## a-GeSe, reaction Ge-Ge + HF → Ge-F + H-Ge of one molecule with one Ge-Ge bond, at one 2.5 Å bond picked for a low product, with the attacked Ge bonded to 3 Se and 1 Ge, and the leaving Ge to 4 Ge at angles of 82°, 107° and 112° to the bond, in the product
r2SCAN+rVV10 results
remark: a learned potential made the glass
distance between the attacked and leaving Ge atoms: 3.68 Å
Ge–F distance (attacked atom to the molecule's F): 1.76 Å
distance between the attacking molecule's fluorine and the transferring hydrogen: 4.48 Å
distance d(Ge–H) between the leaving and transferred atoms: 1.55 Å